Simulation summary

At the PET-OMat-S (machine-learned potential) level, ZrNi₂Sb₂ (No. 139) shows an atomic volume of 18 Å³ per atom. At the r²SCAN level, RePd₄Ag (No. 47) shows an atomic volume of 15 Å³ per atom. According to r²SCAN, Pb₄Sn₂S₃Se₃ (No. 8) has an atomic volume of 28 Å³ per atom. At the PBEsol level, Y₃Au₂Ag₃ (No. 189) (uniaxial strain ε = +3% along [112̄0]) shows an atomic volume of 22 Å³ per atom.